Simulation summary

ordered W<sub>0.5</sub>Mo<sub>0.5</sub> [Fd-3m] / r2SCAN / shear modulus: 145 GPa / Young's modulus: 375 GPa
Ge1 Mg2 N4 Si1 [Pc] / HSE06 / computed band gap: 4.91 eV